First-principles data

We ran MACE-MPA-0+D3(BJ) (machine-learned potential) on Hf1 O6 Sr2 Zr1 (Fm-3m, cubic) and found that its relative energy E_rel (reference: Pmna structure) is 45.35 meV/atom.